First-principles data

We ran r²SCAN + transition-state theory on H interstitial in amorphous In-Ga-Zn-O (In:Ga:Zn = 3:1:2) (averaged across samples) (remark: a learned potential made the glass; the activation energy is too high, to judge by measurements) and found that its log10 of the defect's diffusivity in cm²/s (charge +1, at 100 °C) is -18.0, its log10 of the defect's diffusivity in cm²/s (charge +1, at 200 °C) is -14.5, its log10 of the defect's diffusivity in cm²/s (charge +1, at 300 °C) is -12.3 and its log10 of the defect's diffusivity in cm²/s (charge +1, at 400 °C) is -10.7.
When H interstitial in amorphous In-Ga-Zn-O (In:Ga:Zn = 1:2:1) (S8 (171-atom structural model)) is calculated with HSE06 (relaxed in HSE06) + transition-state theory with r²SCAN prefactors (remark: a learned potential made the glass; the activation energy is too high, to judge by measurements), the log10 of the defect's diffusivity in cm²/s (charge +1, at 100 °C) is -23.3, the log10 of the defect's diffusivity in cm²/s (charge +1, at 200 °C) is -18.6, the log10 of the defect's diffusivity in cm²/s (charge +1, at 300 °C) is -15.5 and the log10 of the defect's diffusivity in cm²/s (charge +1, at 400 °C) is -13.3.